Simulation summary

Crystal & Space group & System & Theory & Remark & Result \\
\hline
rhombohedral Hf3TiSe8 & R-3m & 2D sheet, 2L & r2SCAN+D3(BJ) & - & calculated band-gap energy 0.42 eV \\
rhombohedral Ti6WO12 & R-3 & - & MACE-MPA-0 (machine-learned potential) & - & Voigt–Reuss–Hill shear modulus 51.98 GPa; Young's modulus E in the Hill approximation 142.3 GPa; elastic tensor component C11 249.2 GPa; elastic tensor component C12 159.4 GPa; elastic tensor component C13 141.6 GPa; elastic tensor component C33 247.1 GPa \\
orthorhombic KNa2P(010) slab & Pmmn & film thickness 12.8 Å & vdW-DF3-opt2 & doubtful: it includes the strain energy of another functional's geometry & surface energy per unit area 0.36 J m-2 \\
Rh3Ga & I4/mmm & (100) surface, 3.8 Å film & DFT-LDA & - & density of states within about 0.2 eV of the Fermi energy 1.588 states/eV per atom \\
CaMgLa2 & P4/mmm & (110) surface, 8.5 Å film & r2SCAN+D3(BJ)-ATM & - & density of states within about 0.2 eV of the Fermi energy 0.893 states/eV per atom \\
Ni7As2Te & I4/mmm & (100) surface, 5.7 Å film & HSE & - & density of states within about 0.2 eV of the Fermi energy 0.356 states/eV per atom \\
cubic Cu3PSe4 & P-43m & - & HSE & - & density of states within about 0.4 eV of the Fermi energy 0.156 states/eV per atom \\
FePt3 & P63/mmc & (0001) surface, 8.9 Å film & GGA-PBEsol & - & calculated band-gap energy 0.00 eV \\
rhombohedral KTiS2(11-20) slab & R3m & film thickness 7.1 Å & DFT-LDA & doubtful: it includes the strain energy of another functional's geometry & surface energy per unit area 0.50 J m-2 \\
tetragonal Cd2HgSSe2(100) slab & I-4m2 & film thickness 4.3 Å & HSE & - & ionization potential 6.03 eV \\
rhombohedral Ta6Ru7 & R-3m & neutral Ru monovacancy (6-fold site), 52-atom cell, Ta-rich growth conditions & HSE & doubtful: it includes the strain energy of another functional's geometry & formation enthalpy 1.51 eV \\
trigonal Ta2NbCN2(11-20) slab & P3m1 & film thickness 5.9 Å & HSE & - & work function Φ 4.36 eV \\
monoclinic CaMgAuAl(110) slab & C2/m & film thickness 8.1 Å & r²SCAN & - & density of states within about 0.2 eV of the Fermi energy 0.629 states/eV per atom \\
monoclinic Fe2Te3Se & Pm & neutral Se monovacancy, 24 atoms per supercell, pure elements as reference & MS1 & doubtful: it includes the strain energy of another functional's geometry & formation enthalpy 3.17 eV \\
hexagonal Zr3Au3Cu2(10-10) slab & P-62m & film thickness 17.8 Å & r²SCAN & - & surface energy per unit area 1.73 J m-2 \\
triclinic CuC3NH4I & P-1 & 2D sheet, 2L & HISS & - & calculated Eg (direct) 2.801 eV \\
tetragonal Nb2MoNi(110) slab & P4/mmm & film thickness 9.1 Å & r²SCAN & - & work function Φ 4.49 eV \\
TiCrIrZn & F-43m & (110) surface, 10.7 Å film & GGA-PBEsol & - & density of states within about 0.2 eV of the Fermi energy 0.667 states/eV per atom; spin polarisation of the electronic states near the Fermi level -13.17 %; highest spin magnetic moment among all atomic sites 3.096 Bohr magnetons \\
rhombohedral CaNbO3 & R3c & - & MACE-MPA-0 (machine-learned potential) & - & formation enthalpy -2.90 eV atom⁻¹ \\
MgZn2Se2Te & P3m1 & As substituting for Se (site 4 of 4), 1 in 12 & SOGGA & - & calculated largest energy gap near the Fermi level 0.687 eV; calculated HOMO-LUMO energy gap ΔEHL 0.000 eV \\
Mo4IrPt2Ni & Amm2 & - & optPBE-vdW & - & density of states within about 0.4 eV of the Fermi energy 0.955 states/eV per atom \\
α-UH2O4 & - & Pu replacing U, substituted fraction x = 1/8 & GGA-PBEsol & - & a 4.191 Å; cell length b 10.16 Å; length of lattice vector c 6.798 Å; avg. dopant–NN distance (2 neighbors) 1.758 Å; atomic volume change ΔΩ/Ω0 -0.066 % \\
M'-type GdTaO4(010) slab & - & film thickness 16.4 Å & HISS & doubtful: the k-points may have missed a band edge, or a crossing of bands & calculated band-gap energy 6.47 eV \\
rhombohedral Cs3Rb2CuBiSb & R3m & - & HLE17 & - & average electron effective mass 0.21 m0 \\